Simulation summary

DFT (PBEsol) run on Pd5VSe in P4/mmm finished: formation energy per atom = -0.21 eV/atom
DFT (r2SCAN) run on GaBa2O3 in P21 finished: mean atomic volume = 20.0 A^3/atom
r2SCAN+rVV10 run on Cu2PF in P-1 finished: mean atomic volume = 12.9 A^3/atom
DFT (r2SCAN) run on ZnNi2Fe in Fm-3m finished: density = 8.60 g/cc, E_hull (compound itself excluded from the hull) = 47 meV/atom, E_coh per atom = 3.99 eV/atom, density of states at the Fermi level = 0.97 per eV per atom